DFT results

According to BLYP+U, hexagonal LaCmCl6 (P-6, no. 174) has a largest local spin magnetic moment μ_spin of 6.859 Bohr magnetons.
At the N12 level, a Nb(Mo) center (site 2 of 3) in orthorhombic WMo2Pt (Amm2, no. 38) (1/16 substitution) shows a DOS within ~0.4 eV of E_F of 0.866 states/eV per atom.
At the PET-OMat-S (machine-learned potential) level, a Ga(Ge) center in perovskite-type CdGeO3 (1/8 substitution) shows a substitution energy E_sub of 0.2 eV.
At the r²SCAN+rVV10 level, a Si(Li) center in rhombohedral LiLa2FeO6 (R-3, no. 148) (1/4 substitution) (remark: not the ground state) shows a calculated largest eigenvalue gap in the neighborhood of the Fermi level of 0.872 eV and a calculated HOMO-LUMO gap of 0.872 eV.
At the HSE06 level, a (110)-cut slab of ScZr4N5 (film thickness ~10 Å, {210}-oriented with respect to the parent cubic axes) shows a DOS within ~0.2 eV of E_F of 0.274 states/eV per atom.
At the HSE06 level, Al substituting for Ga (site 4 of 8) in Ga2AsSb (Cm) (1 in 24) (remark: doubtful: the cell isn't fully relaxed) shows a calculated HOMO-LUMO gap of 0.153 eV.
At the MACE-MPA-0 (machine-learned potential) level, tetragonal MnNi3Sn8 (P422, no. 89) shows an incompressibility of 75 GPa.
At the PBEsol level, an Os(U) center in cubic Ba2UZnO6 (Fm-3m, no. 225) (1/4 substitution) shows a total magnetic moment per cell of 2 Bohr magnetons.
According to PBEsol, monoclinic MgCdHgTe3(010) (Cm, no. 8) (d_slab = 4.6 Å) has a specific surface energy of 0.2 J m⁻².
According to PBEsol, orthorhombic Zr3TiFe2As3 (Amm2, no. 38) has a volume of 16 Å^3/atom.
At the LDA level, a B(P) (q = 0) center (site 1 of 7) in rhombohedral Ga4Al2BP7 (R3m, no. 160) (56 atoms per supercell, pure elements as reference) (remark: doubtful: it includes the strain energy of another functional's geometry) shows a ΔE_f of 2.7 eV.
At the PBEsol level, a Re(Nb) center in cubic Nb3Al2C (P4132, no. 213) (1/12 substitution) shows a substitution energy E_sub of 1.0 eV.
According to r²SCAN, a neutral Al vacancy (site 5 of 7) in Al7P5As2 (R3m) (56-atom cell, from the pure elements) has a ΔE_f of 5.3 eV.
At the SG4 level, perovskite BaHfS3(001) (d_slab = 3.5 Å) (remark: doubtful: it includes the strain energy of another functional's geometry) shows a specific surface energy of 0.9 J m⁻².
At the PET-OMat-S (machine-learned potential) level, rhombohedral InGaNAs(11-20) (R3m, no. 160) (d_slab = 7.4 Å) shows a specific surface energy of 0.2 J m⁻².
At the HSE06 level, the (100) surface of alpha-V2O5 (Pmmn) (3.5 Å film) shows an IP of 9.1 eV.